With HSE06+D3(BJ), we obtain for PtSeTe (P-3m1) a density of states within about 0.4 eV of the Fermi energy of 0.273 states/eV per atom.
Calculations on Mn substituting for Co in CoPd5 (R32) (1 in 4) with HSE06 hybrid DFT yield a density of states within about 0.4 eV of the Fermi energy of 0.622 states/eV per atom, a spin polarization ratio near the Fermi energy of -48.52 %, a total magnetization of the cell of 16.71 μB and a largest local spin magnetic moment μ_spin of 4.429 μB.